DFT results

crystal, space group, functional, remark, result, expt.
film of CdSe(110) [F-43m] on AlSb(110) [F-43m], -, r2SCAN+rVV10 with HSE06 band edges, -, valence band offset of CdSe with respect to AlSb -1.11 eV, -
GaAs0.8125P0.1875/GaAs0.4375P0.5625 on GaAs0.8125P0.1875(001), -, HSE06 with spin–orbit coupling, -, conduction band offset of GaAs0.4375P0.5625 with respect to GaAs0.8125P0.1875 0.144 eV; valence band offset of GaAs0.8125P0.1875 with respect to GaAs0.4375P0.5625 0.124 eV; calculated energy gap of GaAs0.8125P0.1875 1.554 eV; calculated energy gap of GaAs0.4375P0.5625 1.822 eV, -
Ag(100) [Fm-3m] on top of IrAs3(100) [Im-3], -, r2SCAN+rVV10, -, shortest interfacial contact distance 2.55 angstrom; interface dipole -0.75 eV, -
GaInSb2, P-4m2, DFT-HSE06, -, calculated band-gap energy with spin-orbit effects included 0.12 eV, "Ga0.5In0.5Sb (alloy, F-43m): band gap 0.34 eV"
MoP(10-11) [P-6m2] on top of La2O3(01-11) [P-3m1], -, r2SCAN+rVV10, -, shortest interfacial contact distance 2.02 angstrom; interface dipole 1.94 eV, -
C2/m Ga2O3(100) on Fd-3m Si(100), -, r2SCAN+rVV10 with dielectric-dependent hybrid r2SCAN band edges, this method missed its lab check, valence band offset of Ga2O3 with respect to Si -4.01 eV; conduction band offset of Ga2O3 with respect to Si 0.36 eV, "the interface of Si with Ga2O3 (amorphous): valence band offset 3.5 eV (Si's edge is the higher, amorphous Ga2O3, by PLD, XPS Kraut method), conduction band offset 0.2 eV (Ga2O3's edge is the higher, amorphous Ga2O3, by PLD, XPS Kraut method)"
largely disordered PdZr on amorphous ZrO2 with 2 O/nm² between them, -, DFT-r2SCAN, a learned potential made the glass; this method failed its lab check, "effective gate work function φ_m,eff 3.878 eV", -
"Al0.1875Ga0.8125N/In0.125Al0.875N, strained to Al0.1875Ga0.8125N (0001)", -, HSE06 with spin–orbit coupling, this method failed a lab check: barrier for holes, valence band offset of Al0.1875Ga0.8125N with respect to In0.125Al0.875N 0.339 eV, -